First-principles data

crystal & symmetry & case & method & remark & result \\
\hline
wurtzite BeO & P6$_{3}$mc & vacant O site (VO), charge +2, atom: O with 4 Be at 1.55 to 1.69 Å, 2.7 Å from the defect & r2SCAN ΔSCF & such values missed their lab check & O 1s core-level shift relative to the perfect crystal 1.50 eV; initial-state O 1s binding-energy shift with respect to the pristine crystal 1.54 eV; ΔE$_{B}$(O 1s) due to final-state effects (vs. the pristine host) -0.04 eV \\
CH2CCHCCH adsorbed on Si-terminated PtSi(011) (axes b < a < c) & - & - & r2SCAN+rVV10//rev-vdW-DF2 & the same calculation in rev-vdW-DF2 missed its lab check on binding energies & free energy of adsorption with harmonic vibrational contributions at 200 °C and 10 Pa -2.31 eV; free energy of adsorption with harmonic vibrational contributions at 300 °C and 10 Pa -2.01 eV; free energy of adsorption with harmonic vibrational contributions at 400 °C and 10 Pa -1.72 eV \\
low-density amorphous InGaZnO$_{4}$ (5.53 g/cm³) & - & Ga atom (bonded to 4 O; 3.73 Å from the defect) at an O vacancy holding one H (charge +1; as H on metal; the missing O was bonded to 1 Ga and 2 Zn; nearest metals Ga at 1.7 Å, Zn at 2.0 Å, Ga at 3.0 Å, Zn at 3.1 Å and Ga at 3.7 Å) & r²SCAN & not checked against measurements; a learned potential made the glass; without the cell's charged background, about 0.2 eV higher per unit of positive charge; with the core hole its sign may differ & Ga 1s XPS binding energy shift (initial-state approximation) referenced to the mean of all Ga sites in the defect-free film 0.25 eV; initial-state gallium 1s core-electron binding energy minus that of the same atom without the defect 0.03 eV \\
Mo((CH3)3CN)2(N(CH3)2)2 adsorbed on Si-terminated tetragonal MoSi2(112) & - & - & detailed balance with unit sticking on optB88-vdW//rev-vdW-DF2 & the same calculation in rev-vdW-DF2 missed its lab check on binding energies & log10 of the rate constant for desorption in s⁻¹ at 200 °C -10.4; log10 of the rate constant for desorption in s⁻¹ at 300 °C -4.6; log10 of the rate constant for desorption in s⁻¹ at 400 °C -0.5 \\
amorphous Al$_{2}$O$_{3}$ film surface with an areal OH density of 7.2/nm² & - & bis(ethylcyclopentadienyl)ruthenium adsorbed on a full inhibitor layer of acetic acid (bound by AcOH + OH* → C2H3O2* + H2O; 5.4 per nm²), supercell area of 1.11 nm² & rev-vdW-DF2//r2SCAN+rVV10 & not checked against measurements; crowded by its periodic images; one patch of a glass that a learned potential made; the reference layer relaxed to a lower form; the slab has a lower form & molecular adsorption energy, E(surface + molecule) − E(surface) − E(molecule) -0.73 eV \\
CaTiO$_{3}$ in its perovskite form & - & (111) film clamped to the lattice of SrRuO3, space group Pc, pseudocubic axes a ≤ b ≤ c, single domain at 0 K and fixed strain & r2SCAN+rVV10 with PBEsol's Born charges and ε∞ & this method missed its lab check; the cell is polar, so this may be a frozen ferroelectric's response; r2SCAN+rVV10 overestimates undoped CaTiO3's permittivity & Tr(ε$_{static}$)/3 167; static ε$_{r}$ perpendicular to the film surface 155; static k-value in the a direction 213; static dielectric constant along b 213; static relative permittivity along the c axis 73.1 \\
H-transfer step from adsorbed Mo(OH) to the Mo(321) surface, Mo(OH)* → MoO* + H* & - & - & harmonic transition-state theory on rev-vdW-DF2 & this method missed its lab check on barriers & log10 of the forward rate coefficient in s⁻¹ at 200 °C 5.5; log10 of the forward rate coefficient in s⁻¹ at 300 °C 6.9; log10 of the forward rate coefficient in s⁻¹ at 400 °C 7.8; base-10 logarithm of the per-site reverse rate constant in s⁻¹ at 300 °C and unit coverages -4.1 \\
Si–C bond scission by water in the low-k SiOCH cluster model Si(CH$_{3}$)$_{3}$–CH$_{3}$ under aqueous conditions & - & 3 further explicit waters, in pure water, dissociative path & PBE0-D3(BJ)/SMD//B3LYP-D4 & this method missed its lab check & complexation free energy at 25 °C (reactant complex minus separated reactants) 20.7 kJ mol⁻¹; Gibbs energy of the first transition state relative to the separated reactants (Si-C breaks and H transfer, 25 °C) 213.5 kJ/mol; G(intermediate) − G(separated reactants) at 25 °C (bond cleaved, no new bond in its place) 208.7 kJ mol⁻¹; G$_{rel}$ of the product complex (25 °C, reference: infinitely separated reactants) -69.6 kJ mol⁻¹ \\
nitrogen vacancy (V_N) in the vicinity of the Al$_{2}$O$_{3}$/Al$_{0.25}$Ga$_{0.75}$N(0001) interface & - & Al$_{0.25}$Ga$_{0.75}$N side of interface 1, 1.5 Å in, Ga face (0001) against Al$_{2}$O$_{3}$, bonded to 1 Al + 3 Ga & HSE & one site in one model; one charge is only metastable; the defect moves or rebonds away from this site; this method missed its lab check & +1/0 CTL relative to the Al$_{0.25}$Ga$_{0.75}$N VBM 4.17 eV; depth of the (+1/0) level below the Al$_{0.25}$Ga$_{0.75}$N conduction band minimum -0.45 eV; (+1/0) charge transition level above the a-Al$_{2}$O$_{3}$ VBM 4.39 eV; energy from the +1/0 transition level up to the amorphous Al$_{2}$O$_{3}$ CBM 1.05 eV; +1/-1 CTL relative to the Al$_{0.25}$Ga$_{0.75}$N VBM 3.75 eV; depth of the (+1/-1) level below the Al$_{0.25}$Ga$_{0.75}$N conduction band minimum -0.03 eV \\
gaseous GaBr3(thf) & - & thf: tetrahydrofuran & PBE0-D3(BJ) & - & shortest center-to-ligand Ga-Br distance 2.286 Å; longest Ga–Br distance from central atom to ligand 2.304 Å; Ga-O bond length (central atom to ligand) 2.016 Å; intrinsic atomic orbital charge on the central Ga 0.62 e; net Bader charge on the Ga center 1.53 e \\
O vacancy decorated with 2 F atoms near the amorphous HfO$_{2}$/amorphous InGa$_{3}$Zn$_{2}$O$_{8}$ interface & - & a-HfO$_{2}$ side of interface 2, d = 0.1 Å & HSE & one site in one model & net spin magnetic moment in charge state +2 0.00 Bohr magnetons \\
cubic diamond (C) & - & O on a lattice site (OC), net charge +2 per defect, number density 1 x 10^20/cm^3, scattering by free charge carriers excluded & HSE06 (partly with r2SCAN force constants) + T-matrix and Boltzmann transport & the same calculation in r2SCAN missed its lab check on dopants that give free carriers; from a small supercell, whose images affect the defect strongly & average phonon-defect scattering rate at 4 THz due to the mass difference only 0.0045 ns⁻¹; average phonon-defect scattering rate at 6 THz due to the mass difference only 0.024 ns⁻¹; average phonon-defect scattering rate at 8 THz due to the mass difference only 0.085 ns⁻¹; average phonon-defect scattering rate at 12 THz due to the mass difference only 0.60 ns⁻¹; average phonon-defect scattering rate at 16 THz due to the mass difference only 3.7 ns⁻¹; average phonon-defect scattering rate at 24 THz due to the mass difference only 10 ns⁻¹ \\
Si DB backed by three Si atoms near the Si(001)/Si$_{2}$N$_{2}$O interface & - & 1.0 Å into the Si from interface 2, total charge 0, reaction: Si• + H2 → Si-H + H & r²SCAN & one path at one site in one model; the released atom ends up bonded, not free; an end point may not be fully relaxed; the same calculation in HSE06 missed its lab check & ΔE‡ (forward) 0.80 eV \\
amorphous In-Ga-Zn oxide (In:Ga:Zn = 1:4:1) & - & O atom (neighbours Ga at 1.88 Å (which has 4 O), Ga at 1.88 Å (4 O), In at 2.16 Å (5 O); 2.19 Å from the defect) at an O vacancy (charge +1; the missing O was bonded to 1 In and 2 Ga; nearest metals Ga at 1.8 Å, Ga at 1.9 Å, In at 2.2 Å, Ga at 3.0 Å and Ga at 3.2 Å) & LAK on r2SCAN geometries & not checked against measurements; a learned potential made the glass; this form is never the stable one in HSE06 & A$_{iso}$(¹⁷O) -71.0 MHz; principal ¹⁷O hyperfine coupling constant of smallest magnitude -52.0 MHz; ¹⁷O hyperfine tensor eigenvalue of second-largest magnitude -53.0 MHz; oxygen-17 principal hyperfine parameter A of largest magnitude -108 MHz \\
gas-phase reaction Si2Cl6 + HF → SiFCl3 + SiHCl3 & - & - & transition-state theory on CCSD(T)//PBE0-D3(BJ) & not checked against measurements; the barrier from the reactants' complex may be much higher & log10(k$_{obs}$/s⁻¹) under pseudo-first-order conditions, 100 Pa co-reactant, 200 °C -17.8; log10(k$_{obs}$/s⁻¹) under pseudo-first-order conditions, 100 Pa co-reactant, 300 °C -14.1; log10(k$_{obs}$/s⁻¹) under pseudo-first-order conditions, 100 Pa co-reactant, 400 °C -11.5 \\
elementary step SiH$_{2}$OH* → SiH$_{2}$* + OH* on the Ru/Si-terminated (110) surface of RuSi in the CsCl structure type & - & - & harmonic transition-state theory on r2SCAN+rVV10//rev-vdW-DF2 & the same calculation in rev-vdW-DF2 missed its lab check on barriers; the saddle is mainly another motion than the bond's breaking & log10 of the forward rate coefficient in s⁻¹ at 200 °C -2.5; log10 of the forward rate coefficient in s⁻¹ at 300 °C 0.3; log10 of the forward rate coefficient in s⁻¹ at 400 °C 2.2; base-10 logarithm of the per-site reverse rate constant in s⁻¹ at 300 °C and unit coverages 9.3 \\
orthorhombic IrSi & Pnma & Si self-interstitial (Si$_{i}$) & RPBE & the same calculation in r2SCAN missed its lab check on diffusion in compounds; the perfect crystal would probably distort at 0 K; the crystal distorts easily, so it may depend on the cell & migration barrier along b 0.51 eV; migration barrier along c 0.51 eV \\
the reaction Al(CH3)2BrCl* → Al(CH3)BrCl* + CH3* on Al-terminated Al3Ti(110) & - & - & harmonic transition-state theory on RPBE//rev-vdW-DF2 & - & log10 of the forward rate coefficient in s⁻¹ at 200 °C -0.3; log10 of the forward rate coefficient in s⁻¹ at 300 °C 1.8; log10 of the forward rate coefficient in s⁻¹ at 400 °C 3.2; base-10 logarithm of the per-site reverse rate constant in s⁻¹ at 300 °C and unit coverages -0.6 \\
gaseous AlCl3(NCMe) & - & name: (acetonitrile)trichloroaluminium & binary-encounter-Bethe (BEB) theory on Hartree-Fock orbitals with an ωB97M-V threshold & not checked against measurements & k$_{iz}$ (Maxwellian, T$_{e}$ = 2 eV) 3.2e-16 m³/s; k$_{iz}$ (Maxwellian, T$_{e}$ = 3 eV) 3.1e-15 m³/s; k$_{iz}$ (Maxwellian, T$_{e}$ = 5 eV) 2.2e-14 m³/s; k$_{iz}$ (Maxwellian, T$_{e}$ = 10 eV) 1.2e-13 m³/s \\
adsorbed CH$_{3}$CH(CH$_{3}$)NHCCH on Co/Si-terminated CoSi(100) & - & - & rev-vdW-DF2 & - & adsorption-induced change in zero-point energy 0.09 eV; net Bader charge of the adsorbate -0.61 e; adsorption-induced work function shift Δφ for a surface area of 1.17 nm² per adsorbate -1.07 eV; maximum harmonic vibrational wavenumber of the adsorbate 3328 cm⁻¹ \\
a perfect crystal of CsCl-type NiAl & - & pulled normal to (111) at 0 K with the lateral lattice held and no shear, in its smallest cell, which allows no slip & RPBE & not checked against measurements & theoretical tensile strength from the maximum of the normal stress–strain curve 23.6 GPa \\
S substituting for Co at the coincidence interface of Si-terminated CoSi2(111) with bcc Ta(110) & - & most stable site, one solute atom per 1.22 nm², matched at 5:8 surface cells, rotated by 24.7°, Ta strained by 0.5% and -1.5% & r²SCAN & an idealized interface, with no sites tried inside the Ta & nearest Ta neighbour distance from the S solute 2.36 Å; nearest Si neighbour distance from the S solute 2.55 Å; net atomic charge of the S solute (Bader) -1.10 e; site volume of the S solute from Voronoi tessellation 16.7 Å3 \\
reaction between surface-bound ZnF and H that leaves Zn and HF adsorbed on the (111) plane of rhodium & - & - & r2SCAN+rVV10//rev-vdW-DF2 & this method puts whole depositions too far uphill; the slab's lower magnetic state isn't used & reaction energy for separately adsorbed reactants and products 1.02 eV \\
a single Ru adatom on one layer of pseudomorphic Al on Cu(111) & - & - & r2SCAN+rVV10 & this method missed its lab check on metal adatoms; the added element's arrangement is assumed; one such structure, met by chance & adsorption energy relative to the gas-phase atom after incorporation into or restructuring of the surface -8.292 eV \\
SiMe3(NMe2) adsorbed on bare In0.5Ga0.5As(110) & - & molecularly adsorbed at 0.69 per nm² & RPBE-D3//r2SCAN+rVV10 & the same calculation in r2SCAN+rVV10 missed its lab check; the alloy is an ordered stand-in & adsorption energy, defined as E(adsorbate/surface) − E(surface) − E(free adsorbate) -0.86 eV \\
Si dangling bond bonded to two C atoms and one N atom near the interface between nitrided SiO2 and 4H-SiC(11-20) & - & 0.6 Å into the 4H-SiC from interface 2, total charge 0, reaction: Si-H + H2O → Si-OH + H2 & r²SCAN & one path at one site in one model; an end point may not be fully relaxed; not checked against measurements & ΔE‡ (forward) 0.51 eV; activation energy for the reverse reaction, E$_{a}$,r 2.52 eV; ΔE$_{rxn}$ -2.01 eV \\
gas-phase reaction Al(N(CH3)2)2(EtCp) → Al(cyclo[C(CH2)CHCHCHCH])(N(CH3)2)2 + CH3 & - & - & r2SCAN+rVV10//PBE0-D3(BJ) & not checked against measurements & enthalpy change for the reaction at 298 K 283.6 kJ mol⁻¹ \\
ferroelectric orthorhombic HfO$_{2}$ & - & C dopant on a Hf site (CHf), atoms exchanged with reservoirs of the pure elements & r2SCAN with HSE06 band edges & not checked against measurements & formation energy (E$_{F}$ = E$_{g}$/2) 9.53 eV; most stable charge state with the Fermi level at midgap 0.00 e \\
exit-channel complex of the protolysis Rh(CH$_{2}$CHCH$_{2}$)$_{3}$(g) + HCl(g) → Rh(CH$_{2}$CHCH$_{2}$)$_{2}$Cl(g) + CH$_{3}$CHCH$_{2}$(g) & - & singlet state & PW6B95-D3(BJ)//ωB97X-D3(BJ) & not checked against measurements & ΔH_298 with respect to the isolated reactants -104.3 kJ mol⁻¹ \\
dissociation step *CH$_{3}$N(CH)NH$_{2}$ → *CH$_{3}$NCH + *NH$_{2}$ on the (111) facet of Ni & - & - & rev-vdW-DF2 & not checked against measurements & reaction energy for separately adsorbed reactants and products -1.40 eV \\
orthorhombic TiSi$_{2}$ & Fddd & C54 structure, axes b < a < c, in biaxial tension in (100), equal strains in the plane, free along its normal & GGA-PBEsol & not checked against measurements; in r2SCAN an instability sets in before the peak & theoretical strength σ$_{th}$ under biaxial loading (first maximum of true stress vs. strain) 27.3 GPa; biaxial engineering strain at peak stress 12 % \\
Si$_{0.5}$Ge$_{0.5}$(100)-(2×1) slab whose dimer atoms each carry one H & - & C atom (in CH3O2; bonded to 2 H and 2 O) of reacted HCOOH (turned into CH3O2 (with H from the slab, on Si)), surface coverage 0.82 nm⁻² & r2SCAN on r2SCAN+rVV10 geometries & one random arrangement of the alloy; other products may be lower & ground-state Bader charge of C 1.05 e; Bader charge of C with the core hole (hole charge included) -0.05 e; change in adsorbate Bader electron population from the ground state to the core-hole state (overestimates electron transfer) 0.19 \\